Computed values

Formula & Symmetry & System & Theory & Remark & Result \\
\hline
RhNiP & P4/nmm & gold atom occupying a nickel lattice site, 1 in 8 & mTASK & - & electronic DOS in a window of about ±0.4 eV centered on the Fermi energy 0.214 states/eV per atom \\
Li4SrAs2 & R-3m & - & PBEsol & - & C$_{13}$ 10.74 GPa; C$_{33}$ 85.71 GPa; C$_{44}$ 26.68 GPa; Poisson's ratio ν$_H$ in the Hill approximation 0.165; longitudinal sound speed in the polycrystalline material 5.018 km s⁻¹; transverse acoustic velocity v$_T$ in polycrystalline form 3.177 km s⁻¹ \\
Ge$_2$O$_3$ & R$\bar{3}$ & freestanding sheet, 1 layer & r²SCAN+rVV10 & - & cleavage energy 0.3 J m⁻² \\
LaAgSeTe & R$\bar{3}$m & (11$\bar{2}$0) surface plane, 4.7 Å film & SevenNet-0+D3(BJ) (machine-learned potential) & - & γ$_{surf}$ 0.6 J m⁻² \\
NbRh4Al5 & P4/mmm & Ta substituting for Nb, 1 in 4 & optPBE-vdW & doubtful: it includes the strain energy of another functional's geometry & substitutional energy 0.2 eV \\
ZrCoSiGe & R3m & - & r²SCAN+SOC & - & electronic DOS in a window of about ±0.4 eV centered on the Fermi energy 0.531 states/eV per atom \\
HfTaV & P3m1 & - & LDA & - & magnetization M 0.0 μB/atom \\
Nb$_8$Fe & Fmmm & - & MACE-MPA-0 (machine-learned potential) & - & cell volume per atom 17 Å3/atom \\
Y$_3$C & R$\bar{3}$m & (11$\bar{2}$0) surface plane, 5.3 Å film & PET-OMAD-S (machine-learned potential) & - & γ$_{surf}$ 1.2 J m⁻² \\
Ag$_3$Cu$_7$ & P4mm & (1 1 0) surface plane, 7.7 Å film & r2SCAN & - & γ$_{surf}$ 1.4 J m⁻² \\
SnAu$_2$F$_8$ & - & freestanding sheet & r²SCAN+rVV10 & - & conduction band minimum below the vacuum level 7.2 eV \\
RbMnO$_6$I & P312 & neutral oxygen vacancy, 27-atom cell, from the pure elements & PBEsol & - & energy of formation 1.9 eV \\
Ca$_2$AuGa & Amm2 & (0 1 0) surface plane, 6.1 Å film & r²SCAN+SOC & - & electronic DOS in a window of about ±0.2 eV centered on the Fermi energy 0.767 states/eV per atom \\
Ti$_4$N & Pm$\bar{3}$m & neutral titanium vacancy (12-fold site), 35-atom cell & PBEsol & - & electronic DOS in a window of about ±0.4 eV centered on the Fermi energy 0.978 states/eV per atom \\
BaAuSbTe$_3$ & P2$_1$/m & neutral antimony on the tellurium site (next to 3 Au, 2 Ba and 1 Sb), 24-atom cell & HSE06 & - & computed E$_{gap}$ (HOMO-LUMO) 0.000 eV \\
TiPd$_{14}$Sn & P4/mmm & - & optPBE-vdW & - & electronic DOS in a window of about ±0.4 eV centered on the Fermi energy 1.014 states/eV per atom \\